First-principles data

| formula | space group | case | theory | remark | result |
|---|---|---|---|---|---|
| Cd4 S3 Se1 | #12 | (010) face, film thickness 9.6 Å | HSE06 | doubtful | calculated energy band gap 0.21 eV |
| Cs2NaFeBr6 | I4/mmm | neutral Br vacancy, 30-atom cell | PBEsol | not the ground state | maximum change in position of a host atom 0.528 Å |
| Co1 In2 Te4 | #5 | - | PBEsol | - | magnetic moment per atom 0.37 μB/atom |
| Hf2 Ir1 Si2 | #71 | (100) face, film thickness 3.8 Å | TM | - | electron work function 4.39 eV |
| As2 Ga1 In1 | #115 | (100) face, film thickness 14.5 Å | PBEsol | - | surface energy γ 0.59 J/m2 |
| Ge3 La1 Pt1 | #10 | - | rev-vdW-DF2 | doubtful | density of electronic states g(E) within roughly 0.2 eV on either side of the Fermi level 0.334 states/eV per atom |
| Ba3 F3 N1 | #11 | (010) face, film thickness 10.0 Å | HISS | - | valence band maximum below the vacuum level 2.69 eV |
| Cd2 S5 Zn3 | #8 | - | M06-SX | - | calculated energy band gap 2.71 eV |